| Crystal | Space group | Case | Theory | Remark | Result |
|---|---|---|---|---|---|
| cubic Ru-Rh-Al compound Ru<sub>3</sub>RhAl<sub>4</sub> | Im-3m | point defect Va<sub>Al</sub><sup>×</sup>, 32 atoms/cell | DFT (PBEsol) | - | electronic density of states near the Fermi level (within about 0.4 eV) 0.740 states/eV per atom |
| orthorhombic Ta-W compound TaW | Cmmm | point defect Zr<sub>Ta</sub>, sublattice concentration 1/16 | DFT (PBEsol) | - | electronic density of states near the Fermi level (within about 0.4 eV) 0.770 states/eV per atom |
| trigonal Pt<sub>3</sub>S<sub>2</sub>Se<sub>4</sub> | P3m1 | point defect Cl<sub>S</sub> (site 1 of 2), sublattice concentration 1/8 | rev-vdW-DF2 | - | electronic density of states near the Fermi level (within about 0.4 eV) 0.282 states/eV per atom |
| SnSi7C6Ge2 | Pm | neutral Sn-on-Si antisite (site 7 of 7), 32-atom cell | DFT (r2SCAN) | - | electronic density of states near the Fermi level (within about 0.4 eV) 0.094 states/eV per atom |
| hexagonal tungsten titanium selenide WTiSe<sub>4</sub> | P-6m2 | - | rev-vdW-DF2 | - | electronic density of states near the Fermi level (within about 0.4 eV) 0.303 states/eV per atom |
| orthorhombic Pt<sub>3</sub>SiGe | Cmcm | - | DFT (r2SCAN) | - | electronic density of states near the Fermi level (within about 0.4 eV) 0.367 states/eV per atom |
| alpha-Sn | Fd-3m | point defect P<sub>Sn</sub>, sublattice concentration 1/32 | DFT (LDA) | doubtful | electronic density of states near the Fermi level (within about 0.4 eV) 0.132 states/eV per atom |
| cubic Co-Ni-Al compound CoNi<sub>3</sub>Al<sub>4</sub> | Im-3m | point defect B<sub>i</sub><sup>×</sup>, 32 atoms/cell | DFT (PBEsol) | - | electronic density of states near the Fermi level (within about 0.4 eV) 0.491 states/eV per atom |
| Co3NiSi8 | P-1 | Al substituting for Si (next to 2 Co and 2 Ni), 1 in 24 | DFT (PBEsol) | - | electronic density of states near the Fermi level (within about 0.4 eV) 0.293 states/eV per atom |
| trigonal Ti<sub>2</sub>CN | P-3m1 | point defect Va<sub>N</sub><sup>×</sup> (site 2 of 2), 48 atoms/cell | DFT (PBEsol) | - | electronic density of states near the Fermi level (within about 0.4 eV) 0.296 states/eV per atom |
| Ge3C2S2 | P3 | Sb substituting for S (3-fold site), 1 in 8 | DFT (PBEsol) | - | electronic density of states near the Fermi level (within about 0.4 eV) 0.106 states/eV per atom |
| trigonal manganese platinum nickel antimonide Mn<sub>3</sub>PtNi<sub>2</sub>Sb<sub>3</sub> | P3m1 | - | DFT (PBEsol) | - | electronic density of states near the Fermi level (within about 0.4 eV) 0.293 states/eV per atom; spin polarization near the Fermi level 65.39 %; max. atomic spin moment m<sub>s</sub> 3.601 μ_B |
| Pb3Si2C3 | - | neutral C vacancy (site 2 of 3) in a sheet, 32-atom cell | DFT (PBEsol) | doubtful | electronic density of states near the Fermi level (within about 0.4 eV) 0.267 states/eV per atom |
| rock salt HfN | Fm-3m | - | DFT (PBEsol) | - | electronic density of states near the Fermi level (within about 0.4 eV) 0.285 states/eV per atom |
| tetragonal Rh-Pb compound RhPb<sub>2</sub> | I4/mcm | point defect O<sub>i</sub><sup>×</sup>, 24 atoms/cell | DFT (r2SCAN) | - | electronic density of states near the Fermi level (within about 0.4 eV) 0.501 states/eV per atom |
| hexagonal Pt<sub>6</sub>GeGaSi | P-6 | - | SCAN | - | electronic density of states near the Fermi level (within about 0.4 eV) 0.364 states/eV per atom |
| WTi7N8 | P-3m1 | neutral Ti vacancy (site 1 of 3), 32-atom cell | RPBE | - | electronic density of states near the Fermi level (within about 0.4 eV) 0.493 states/eV per atom |
| ZnSiCS | R3m | P substituting for C, 1 in 7 | DFT (PBE) | - | electronic density of states near the Fermi level (within about 0.4 eV) 0.229 states/eV per atom |
| trigonal GeSiCSn | P3m1 | - | DFT (PBEsol) | - | electronic density of states near the Fermi level (within about 0.4 eV) 0.089 states/eV per atom |
| hexagonal niobium tin sulfide NbSnS<sub>2</sub> | P6<sub>3</sub>/mmc | point defect O<sub>S</sub>, 25% O-doped | DFT (PBEsol) | - | electronic density of states near the Fermi level (within about 0.4 eV) 0.297 states/eV per atom |
| trigonal In<sub>3</sub>SbBi<sub>2</sub> | P3m1 | point defect Ge<sub>In</sub> (next to 1 Bi and 3 Sb), 8.33% Ge-doped | revPBE | - | electronic density of states near the Fermi level (within about 0.4 eV) 0.172 states/eV per atom |
| trigonal tantalum titanium niobium carbide TaTiNb<sub>2</sub>C<sub>2</sub> | P3m1 | - | DFT (PBEsol) | - | electronic density of states near the Fermi level (within about 0.4 eV) 0.594 states/eV per atom |
| orthorhombic osmium ruthenium boride OsRu<sub>3</sub>B<sub>8</sub> | Amm2 | point defect N<sub>i</sub><sup>×</sup>, 36 atoms/cell | DFT (r2SCAN) | - | electronic density of states near the Fermi level (within about 0.4 eV) 0.191 states/eV per atom |
| tetragonal lithium copper zirconium sulfide LiCuZr<sub>4</sub>S<sub>8</sub> | I-4m2 | point defect Cu<sub>S</sub><sup>×</sup> (next to 1 Li and 3 Zr), 28 atoms/cell | DFT (PBE) | - | electronic density of states near the Fermi level (within about 0.4 eV) 0.430 states/eV per atom |
| tetragonal Ni-Fe compound NiFe | P4mm | point defect Al<sub>Fe</sub> (site 1 of 4), 25% Al-doped | DFT (PBE) | - | electronic density of states near the Fermi level (within about 0.4 eV) 0.831 states/eV per atom; spin polarization near the Fermi level -40.45 %; total spin magnetic moment of the cell 9.323 μ_B; max. atomic spin moment m<sub>s</sub> 2.692 μ_B |
| trigonal Pd<sub>2</sub>Te<sub>2</sub>SeS | P3m1 | - | DFT (LDA) | - | electronic density of states near the Fermi level (within about 0.4 eV) 0.466 states/eV per atom |
| hexagonal lutetium niobium selenide LuNbSe<sub>4</sub> | P-6m2 | point defect Ti<sub>Nb</sub>, -1% biaxial strain in the (0001) plane, 1/4 doping | DFT (PBE) | - | electronic density of states near the Fermi level (within about 0.4 eV) 0.746 states/eV per atom; max. atomic spin moment m<sub>s</sub> 0.001 μ_B |
| trigonal vanadium molybdenum nitride VMoN<sub>2</sub> | P3m1 | - | DFT (PBEsol) | - | electronic density of states near the Fermi level (within about 0.4 eV) 0.394 states/eV per atom |
| Ni2In3 | P-3m1 | neutral B interstitial, 30-atom cell | DFT (PBE) | - | electronic density of states near the Fermi level (within about 0.4 eV) 0.326 states/eV per atom |
| Ir2Pd | I4/mmm | In substituting for Pd, under -0.8% of biaxial strain in the (001) plane, 20% In | DFT (PBEsol) | - | electronic density of states near the Fermi level (within about 0.4 eV) 1.092 states/eV per atom |
| rhombohedral Zr-V-Fe compound Zr<sub>2</sub>V<sub>3</sub>Fe | R-3m | point defect Sc<sub>Zr</sub>, 25% Sc-doped | DFT (LDA) | - | electronic density of states near the Fermi level (within about 0.4 eV) 1.077 states/eV per atom |
| A15 Ti<sub>3</sub>Ir | Pm-3n | point defect Pt<sub>Ir</sub>, sublattice concentration 1/8 | DFT (PBEsol) | - | electronic density of states near the Fermi level (within about 0.4 eV) 1.316 states/eV per atom |